crystal  space group  case  theory  remark  effective mass of electrons [m₀]
rhombohedral ScGe₃O₆H₃  R3m, #160  -  vdW-DF-cx  -  0.87
rhombohedral C₄F₆  R-3m, #166  at 3 GPa  HSE06+D3  doubtful  4.14
orthorhombic CsRbMgI₄  Cmmm, #65  -  r2SCAN  -  0.48
monoclinic Au₂Al₂SeS₃  C2, #5  -  HSE06  -  0.32
trigonal Cd₃Mg₃S₂Se₄  P3m1, #156  -  mBJ  -  0.27
C10H14O4Pt  P-1  +0.5% biaxial strain in the (001) plane  HSE06  -  2.62
orthorhombic Al₅GaP₅As  Pmm2, #25  +4.5% shear strain between [001] and [010]  LDA  -  0.32
rhombohedral KYIn₂Cl₆  R3, #146  -  r2SCAN  doubtful  0.99